Calculations on ZnCrO3 in R-3, rhombohedral with PBEsol+DMFT yield a calculated band gap of 0.00 eV. Calculations on Ba2Au3Si in Pmm2, orthorhombic with PBEsol yield a formation energy of -0.63 eV per atom. With LDA, we obtain for ScZrCoZn in P4mm, tetragonal (+3% shear deformation between [001] and [100]) a density of states within about 0.2 eV of the Fermi level of 0.989 states/eV per atom, a mean Fermi velocity of 2.552 10⁵ m/s and a largest spin moment on one atom of 0.000 μB. Calculations on 2H-WSe2 in P63/mmc (+4.5% shear strain between [11-20] and [0001]) with PET-OMAD-S+D3(BJ) (machine-learned potential) yield a lowest optical phonon at the zone centre (negative if imaginary) of 23.59 cm⁻¹. With PBEsol, we obtain for In2GaAsSb2 in P3m1, trigonal (under biaxial strain of +1.5% in the (0001) plane, other dimensions fixed) an energy relative to the unstrained cell of 4.755 meV/atom and a mean in-plane stress, positive in tension of 1.625 GPa. Calculations on Cd2Hg2ZnSe5 in R3m, rhombohedral (under biaxial strain of +2.4% in the (10-10) plane, other dimensions fixed) with PET-OMat-S (machine-learned potential) (remark: without LO-TO splitting) yield a highest zone-center phonon frequency of 189 cm⁻¹. With PBEsol, we obtain for Cu3VS2Te2 in Cmm2, orthorhombic (remark: without LO-TO splitting) a highest zone-center phonon frequency of 429 cm⁻¹. Calculations on CaMg3Si2 in Pn-3m, cubic with PET-OMAD-S (machine-learned potential) yield a transverse speed of sound in a polycrystal of 3.992 km/s and an elastic Debye temperature of 459.6 K.